Simulation summary

When rhombohedral SnP$_2$Se$_6$ [R3] (carriers: holes) is calculated with HSE06 without spin-orbit coupling, at 300 K, the non-SOC HSE06 hole DOS mass is 3.74 m_e.

We ran HSE06 without spin-orbit coupling, at 300 K on orthorhombic zinc silicon nitride (carriers: holes) and found that its non-SOC HSE06 hole DOS mass is 3.46 m_e.